When the Sr-Sc-Au-Ga compound SrScAu2Ga2 in P-3m1 is calculated with PET-OMAD-S (machine-learned potential), the E_form is -0.76 eV per atom. When TeAsCl in P3m1 is calculated with rVV10, the E_form is -0.44 eV per atom. When orthorhombic SiS2 is calculated with r2SCAN+D3(BJ), the E_form is -0.82 eV per atom. When it is measured, the formation enthalpy is -250.6 kJ/mol (298 K). We ran SCAN+rVV10 on Ba5TeSe4 in Immm (remark: doubtful: it includes the strain energy of another functional's geometry) and found that its E_form is -2.28 eV per atom. When the Y-Zr-Ni-Al compound YZrNi4Al2 in P-6m2 is calculated with DFT (r2SCAN), the E_form is -0.59 eV per atom. We ran hybrid DFT (HSE06) on La2Lu2S4TeSe in C2 and found that its E_form is -2.17 eV per atom. When Zr2VAuN in P4/mmm is calculated with DFT (r2SCAN), the E_form is -0.99 eV per atom. We ran DFT (PBEsol) on KBrF2 in P6_3/mmc and found that its E_form is -1.84 eV per atom.